[DFT (PBEsol)] CoCrO3 (space group No. 148): density = 5.944 g cm⁻³, mean nearest-neighbour distance = 1.913 Å, a-axis length = 4.861 Å, c-axis length = 13.02 Å, mean distance between the chromium site and the 6 closest atoms = 1.958 Å
[r2SCAN meta-GGA] TiVRhPt (space group No. 47): density = 11.50 g cm⁻³, mean nearest-neighbour distance = 2.705 Å, average distance between V and its 12 nearest neighbours = 2.727 Å, average distance between Ti and its 12 nearest neighbours = 2.727 Å
[r2SCAN meta-GGA] La2RuCu3 (space group R-3m): density = 8.752 g cm⁻³, mean nearest-neighbour distance = 2.768 Å, a-axis length = 5.180 Å, c-axis length = 13.95 Å, mean distance between the copper site and the 6 closest atoms = 2.648 Å
[r2SCAN meta-GGA] GeSn (space group P-6m2): density = 5.521 g cm⁻³, mean nearest-neighbour distance = 2.565 Å, a-axis length = 4.315 Å, c-axis length = 7.138 Å, mean distance between the germanium site and the 4 closest atoms = 2.608 Å
[DFT (PBEsol)] Ag2CdSnBr6 (space group No. 146): density = 5.450 g cm⁻³, mean nearest-neighbour distance = 2.775 Å, a-axis length = 7.091 Å, c-axis length = 19.44 Å, mean distance between the silver site and the 6 closest atoms = 2.839 Å
[r2SCAN meta-GGA] body-centered cubic Na, -1.5% biaxial strain in the (111) plane (remark: doubtful: the k-mesh, or the interpolation on it, may be too coarse): density = 1.031 g cm⁻³, first-shell Na bond distance (max.) = 3.704 Å, ε_zz (z normal to the (111) plane) = 1.223 % [measured: unstrained Na (Im-3m): density = 0.971 g/cm³ (at STP)]
[DFT (PBEsol)] Ca2HfS4 (space group No. 139): density = 3.864 g cm⁻³, mean nearest-neighbour distance = 2.503 Å, a-axis length = 4.838 Å, c-axis length = 14.21 Å, mean distance between the calcium site and the 9 closest atoms = 3.218 Å
[HSE06 hybrid DFT] Rh4As4Se3S (space group No. 146): density = 7.951 g cm⁻³, mean nearest-neighbour distance = 2.401 Å, a-axis length = 8.313 Å, c-axis length = 10.26 Å, average distance between S and its 4 nearest neighbours = 2.417 Å, average distance between Se and its 4 nearest neighbours = 2.462 Å